| Formula | System | Method | Remark | Result |
|---|---|---|---|---|
| CH2C(O)CHC(CH2)O adsorbed on Rh(111) precovered with 6.0 CO per nm² | 1.01 nm² cell | RPBE//rev-vdW-DF2 | the same calculation in rev-vdW-DF2 missed its lab check on clean surfaces | formation energy referenced to gas-phase CH4, H2O and H2 8.15 eV; weakening of adsorption relative to the clean surface (positive if weaker) 1.02 eV |
| CH3CH(CH3)C(CH3)CH3/Ru(0001) | - | r2SCAN+rVV10//rev-vdW-DF2 | the same calculation in rev-vdW-DF2 missed its lab check; some starts fell apart, so it may be short-lived | formation energy relative to CH4(g) and H2(g) 3.35 eV |
| CCH2CHC on O-precovered Ir(211) (3.7 O/nm²) | supercell area of 1.09 nm² | rev-vdW-DF2 | this method missed its lab check on clean surfaces | formation energy relative to CH4(g) and H2(g) 3.89 eV; weakening of adsorption relative to the clean surface (positive if weaker) 0.66 eV |
| N_O defect in melt-quenched amorphous InGaZnO4 (quench rate: 3 K/ps) | O site, original bond lengths Ga–O 1.88 Å, Zn–O 2.02 and 2.10 Å, In–O 2.29 Å, E_F at the CBM, referenced to ½N2 and ½O2 | HSE06 hybrid DFT | a learned potential made the glass; not checked against measurements, and a related check on crystals missed; one site in one model | formation energy of the defect in the -1 charge state 3.71 eV |
| CH3CCHC(CH2)O/Mo(321) | - | RPBE//rev-vdW-DF2 | the same calculation in rev-vdW-DF2 missed its lab check | formation energy referenced to gas-phase CH4, H2O and H2 4.82 eV |